DFT results

At the r2SCAN with HSE06 band edges level, V_{Ga} in Ga2CuAsSe2 (space group I-4m2) (remark: further charges may be stable) shows a no. of unpaired e⁻ (charge -2) of 1 and a no. of unpaired e⁻ (charge -3) of 0.00.
At the HSE06 hybrid DFT level, C_{P} in Be2Si2AsP3 (space group C2) (site 2b at 0 0.23 0.5) shows an acceptor level (0/-1) above E_v of 0.06 eV and an acceptor level (0/-1) below E_c of 1.62 eV.
According to PBE0, a C_{O}-Mg_{Zr} pair in monoclinic ZrO2 (space group P2_1/c) has a metastable double donor level (+2/+1) above E_v of 3.98 eV and a metastable donor level (+1/0) above E_v of 3.93 eV.
At the r2SCAN+U level, V3GaO8(010) (space group Cm) (outermost layer V3GaO8, subsurface V3GaO8, from the bulk band edges) shows a CBM depth below vacuum of 5.02 eV.
At the r2SCAN meta-GGA level, Ca2BiO6As(130) (space group Cmc2_1) (outermost layer CaO, subsurface O) shows an E_surf of 0.62 J/m2.
According to r2SCAN with HSE06 band edges, Al_{Be} in BeTe (space group F-43m) (in the growth that favours it most) has a formation energy ΔE_f with the Fermi level at the center of the bandgap of 0.67 eV.
According to HSE06 hybrid DFT, a Mg_{Ga}-Zn_{Ga} pair in zinc-blende GaP (space group F-43m) has a complex binding energy for (Mg_{Ga}-Zn_{Ga})^{-1} formed from Mg_{Ga}^{-1} + Zn_{Ga}^{-1} + h⁺ (energy cost of separating the pair) of 0.04 eV and a complex binding energy for (Mg_{Ga}-Zn_{Ga})^{-2} formed from Mg_{Ga}^{-1} + Zn_{Ga}^{-1} (energy cost of separating the pair) of -0.35 eV.
At the r2SCAN with HSE06 band edges level, H_{i} in Al7YN8 (space group Cm) shows a transition level (+1/-1) above E_v of 3.07 eV and a transition level (+1/-1) below E_c of 1.46 eV.
At the r2SCAN meta-GGA level, the (10-10) surface of NiTa3S6 (space group P6322) (ending in NiTa2S4 over Ta2S4) shows an E_surf of 1.47 J/m2.
According to r2SCAN with HSE06 band edges, Al_{Sn} in Sn2ZnCdCu4S8 (space group P-42m) (site 1c at 0 0 0.5) has an acceptor level (0/-1) above E_v of 0.06 eV and an acceptor level (0/-1) below E_c of 1.07 eV.
According to r2SCAN with HSE06 band edges, V_{Co} in CoAsS (space group Pmn2_1) (remark: further charges may be stable) has a double acceptor level (-1/-2) above E_v of 0.41 eV and a double acceptor level (-1/-2) below E_c of 0.41 eV.
According to r2SCAN meta-GGA, Mg5CaSe6(131) (space group C2/m) (outermost layer CaMg5Se5, subsurface Se, from the bulk band edges) has a CBM depth below vacuum of 2.36 eV.
At the HSE06 hybrid DFT level, V_{Al} in NbAlSr4O8 (space group P2_1/c) shows a transition level (+1/-1) above E_v of 1.76 eV, a transition level (+1/-1) below E_c of 2.85 eV, a transition level (-1/-3) above E_v of 2.07 eV and a transition level (-1/-3) below E_c of 2.53 eV.
According to r2SCAN meta-GGA, Sn3Zn3Cu6Se4S8 (space group Cm) has a computed direct gap E_g,dir with spin-orbit coupling included of 0.19 eV.
According to HSE06 hybrid DFT, P on N's site next to interstitial H in wurtzite GaN (space group P63mc) (remark: shallow levels aren't counted) has a highest stable charge state of 1 e and a minimum stable defect charge q of -1 e.
At the r2SCAN meta-GGA level, A15 Mo3Si(110) (outermost layer half a plane of Si, subsurface Mo) shows an outward displacement of the outermost Si atoms relative to the slab centre of -0.20 Å.